Formula  Symmetry  Method  Remark  Energy of mixing from ZrCl4 and TiCl4 in the P2/c structure [meV/atom]
ordered Zr₀.₅Ti₀.₅Cl₄  P2  HSE06  doubtful: it includes the strain energy of another functional's geometry  1.645